polar orthorhombic (Pca2_1) Hf0.5Zr0.5O2, Al on 12.5% of cation sites, Ti on 6.25% of cation sites, compensating O vacancies on 3.12% of O sites, fully relaxed (zero stress), one Hf13Zr13Al4Ti2O62 SQS realization, single ferroelectric domain, Voigt axes 1 ∥ long lattice vector and 3 ∥ P counted from fluorite
functional: r²SCAN
remark: not checked against measurements; the polar phase is strongly distorted; a more distorted form of the stress-free polar phase is lower
e33: -2.13 C/m²
e31: -2.39 C/m²
e32: -1.35 C/m²
e15: -0.39 C/m²
e24: 0.23 C/m²

polar Pca2₁ phase of ZrO2 with 12.5 cat.% Ti, fully relaxed (zero stress), one Zr28Ti4O64 SQS realization, single ferroelectric domain, Voigt axes 1 ∥ long lattice vector and 3 ∥ P counted from fluorite
functional: r²SCAN
remark: not checked against measurements
e33: -2.67 C/m²
e31: -4.80 C/m²
e32: -3.28 C/m²
e15: -0.63 C/m²
e24: 0.72 C/m²